First-principles data

We ran LDA on GeIn4STe6 (P-3m1, #164) (using the GeBi4STe6 cell parameters) and found that its DOS within ~0.4 eV of EF is 0.414 states/eV per atom.
When yttrium germanide (YGe2) (Cmcm, #63) is calculated with r²SCAN, the DOS within ~0.2 eV of EF is 0.419 states/eV per atom.
When CaGeTe2 (P4/mmm) is calculated with HSE06, the computed band-gap energy is 1.08 eV.
We ran HSE06 on an isolated sheet of ordered W0.5Mo0.5S1.5Se0.5 (uniaxial ΔL/L0 = -2% along the in-plane direction orthogonal to a shortest lattice vector) and found that its a-axis length is 3.201 Å, its lattice parameter b is 5.406 Å, its mean nearest-neighbour distance is 2.396 Å, its out-of-plane distance between the outermost atoms is 3.272 Å, its shortest W–neighbor distance in the first coordination shell is 2.374 Å and its d_max from W to its first coordination shell is 2.501 Å.
When Na8SF6 (R-3, #148) (using the Ag8SF6 cell parameters) is calculated with PBEsol, the electron band mass is 0.48 m_e.
We ran r²SCAN on the Zr-Rh-Ga compound ZrRhGa (P-6m2, #187) and found that its bulk modulus K is 158 GPa.
We ran r²SCAN+D3(BJ) on hafnium zirconium tantalum selenide (HfZrTaSe6) (P3m1, #156) and found that its DOS within ~0.2 eV of EF is 0.304 states/eV per atom.
We ran PBEsol on tin tantalum oxide (Sn2Ta2O7) (C2/m, #12) ((001) plane strained biaxially by +2%) and found that its computed band-gap energy is 1.68 eV.
When B2PSb (I-42d, #122) (using the B2PAs cell parameters) is calculated with PBEsol, the C33 is 357.6 GPa, the C44 is 171.6 GPa, the Poisson's ratio (Voigt–Reuss–Hill average) is 0.246, the longitudinal sound speed in the polycrystalline material is 8.400 km s⁻¹, the transverse elastic wave velocity in the polycrystal is 4.872 km s⁻¹ and the Debye temperature from elastic wave velocities is 693.0 K.
We ran PBEsol on ordered Mg4Ag3Al0.5Ga0.5 (I4/mmm, #139) and found that its mean atomic volume is 18.0 Å³ per atom.
We ran r²SCAN on TaVSi6C8 (Pm) and found that its power reflection coefficient at 589 nm is 29.11 %, its refractive index at 589 nm is 3.289, its extinction coefficient k at 589 nm is 0.401, its refractive index at 193 nm is 2.886 and its extinction coefficient k at 193 nm is 1.388.
We ran r²SCAN on ordered AlAs0.4Sb0.6 (R-3m, #166) (uniaxial [0001] strain of +2%, laterally clamped) and found that its computed band-gap energy is 0.00 eV.